{"formula": "reaction HBr* + O* → OH* + Br* on Mo/N-terminated β-Mo2N(001)", "xc": "optB88-vdW//rev-vdW-DF2", "remark": "the same calculation in rev-vdW-DF2 missed its lab check; no saddle, as the path falls straight to the products", "energy of the highest point on the proposed path relative to the reactants adsorbed separately [eV]": 0.09}
{"formula": "Al-terminated γ-TiAl(110) surface reaction TiI₄* + Al(CH₃CH(CH₂)CH₃)2* → TiI₃* + Al(CH₃CH(CH₂)CH₃)2I*", "xc": "RPBE//rev-vdW-DF2", "remark": "may include the slab's own magnetism; an adsorbed state has a lower form, perhaps behind a barrier; the program warned about an electronic state; close to its periodic image, so may depend on the cell's size; a lower minimum lies just before the saddle; no saddle was found on the path; the top lies below the separated reactants or products", "energy of the highest point on the proposed path relative to the reactants adsorbed separately [eV]": -0.71}
{"formula": "reaction between surface-bound AlCl and H that leaves Al and HCl adsorbed on the (0001) plane of ruthenium", "xc": "RPBE//rev-vdW-DF2", "remark": "no saddle was found on the path; the top lies below the separated reactants or products", "energy of the highest point on the proposed path relative to the reactants adsorbed separately [eV]": 2.27}
{"formula": "Langmuir–Hinshelwood reaction between Al(CH₃CH(CH₂)CH₃)2* and RhCl(PF₃)₂* yielding Al(CH₃CH(CH₂)CH₃)2Cl* and Rh(PF₃)₂* on the Al/Rh-terminated RhAl(110) slab", "xc": "optB88-vdW//rev-vdW-DF2", "remark": "the same calculation in rev-vdW-DF2 missed its lab check; no saddle, as the path falls straight to the products", "energy of the highest point on the proposed path relative to the reactants adsorbed separately [eV]": 0.09}
{"formula": "surface reaction HBr* + O* → OH* + Br* on the Si-terminated Mo₃Si(110) surface", "xc": "RPBE//rev-vdW-DF2", "remark": "no saddle was found on the path; the top lies below the separated reactants or products", "energy of the highest point on the proposed path relative to the reactants adsorbed separately [eV]": -0.06}
{"formula": "Langmuir–Hinshelwood step ScI* + H* → Sc* + HI* on the Al/Sc-terminated (111) face of Al₃Sc", "xc": "RPBE//rev-vdW-DF2", "remark": "no saddle, and the path may rise further; the top lies below the separated reactants or products", "energy of the highest point on the proposed path relative to the reactants adsorbed separately [eV]": 2.48}
{"formula": "Al(CH₃)₃_ads + WF₆_ads → Al(CH₃)₃F_ads + WF₅_ads over W(110)", "xc": "RPBE//rev-vdW-DF2", "remark": "an adsorbed state has a lower form, perhaps behind a barrier; no saddle, as the path falls straight to the products; further bonds break past the saddle", "energy of the highest point on the proposed path relative to the reactants adsorbed separately [eV]": 0.05}
{"formula": "surface step IrH* + H* → Ir* + H₂* on the Ir(111) surface", "xc": "rev-vdW-DF2", "remark": "this method missed its lab check; probably too high; no saddle, and the path may rise further; the top lies below the separated reactants or products", "energy of the highest point on the proposed path relative to the reactants adsorbed separately [eV]": 1.00}
{"formula": "surface step AlH(CH₃)₂* + CuCl* → AlH(CH₃)₂Cl* + Cu* on the aluminum-terminated (001) face of θ-CuAl₂", "xc": "optB88-vdW//rev-vdW-DF2", "remark": "the same calculation in rev-vdW-DF2 missed its lab check; no saddle, as the path falls straight to the products", "energy of the highest point on the proposed path relative to the reactants adsorbed separately [eV]": 0.33}
{"formula": "the reaction H2O* + O* → 2 OH* on Mo(321)", "xc": "RPBE//rev-vdW-DF2", "remark": "no saddle, as the path falls straight to the products", "energy of the highest point on the proposed path relative to the reactants adsorbed separately [eV]": 0.22}
{"formula": "surface step NH₃* + O* ⟶ NH₂* + OH* on NiSi₂(111) terminated by Si", "xc": "optB88-vdW//rev-vdW-DF2", "remark": "the same calculation in rev-vdW-DF2 missed its lab check; no saddle, as the path falls straight to the products; the top lies below the separated reactants or products", "energy of the highest point on the proposed path relative to the reactants adsorbed separately [eV]": -0.69}
{"formula": "reaction HCl* + O* → OH* + Cl* on Rh(111)", "xc": "optB88-vdW//rev-vdW-DF2", "remark": "the same calculation in rev-vdW-DF2 missed its lab check; no saddle, as the path falls straight to the products; the top lies below the separated reactants or products", "energy of the highest point on the proposed path relative to the reactants adsorbed separately [eV]": -0.04}
{"formula": "the reaction Al(C2H5)3F* + TiF3* → Al(C2H5)2F* + Ti(C2H5)F3* on Al-terminated Al3Ti(110)", "xc": "RPBE//rev-vdW-DF2", "remark": "no saddle was found on the path", "energy of the highest point on the proposed path relative to the reactants adsorbed separately [eV]": 0.34}
{"formula": "H₂O* + I* → HI* + OH* on the Si-terminated IrSi(011) surface (b < a < c)", "xc": "r²SCAN+rVV10//rev-vdW-DF2", "remark": "the same calculation in rev-vdW-DF2 missed its lab check; a lower minimum lies just before the saddle; probably too high; no saddle, and the path may rise further; the top lies below the separated reactants or products", "energy of the highest point on the proposed path relative to the reactants adsorbed separately [eV]": 0.58}
{"formula": "TiSi(210) surface step from TiI₂* + H* to TiI* + HI* (reaction on the Si-terminated slab, bulk cell b < c < a)", "xc": "r²SCAN+rVV10//rev-vdW-DF2", "remark": "the same calculation in rev-vdW-DF2 missed its lab check; no saddle, and the path may rise further", "energy of the highest point on the proposed path relative to the reactants adsorbed separately [eV]": 2.21}
{"formula": "elementary step Ti(NH₂)I* + H* → Ti(NH₂)* + HI* on N/Ti-terminated TiN(100)", "xc": "rev-vdW-DF2", "remark": "this method missed its lab check; no saddle, and the path may rise further; the top lies below the separated reactants or products", "energy of the highest point on the proposed path relative to the reactants adsorbed separately [eV]": 2.29}